Simulation summary

kawazulite (Bi₂Te₂Se), sheet, layer count 2 / PBE+D3 / ionization energy 5.18 eV
ZrSn2GeSi2N8 in Pm / MS2 (remark: doubtful) / hole mass (harmonic mean over directions) 5.958 m_e
β-Sn₃N₄ / PET-OMat-S (machine-learned potential) / shear modulus (Hill average) 29.87 GPa / Young's modulus (Hill average) 82.15 GPa / elastic constant C11 148.2 GPa / elastic constant C12 99.34 GPa / elastic constant C13 64.46 GPa / elastic constant C33 240.4 GPa; vs measured: Sn3N4 (γ, spinel, Fd-3m): shear modulus = 64 GPa (nanoindentation)
rutile GeO₂(101) slab, 7.3 Å thin film / LDA / electron affinity 5.86 eV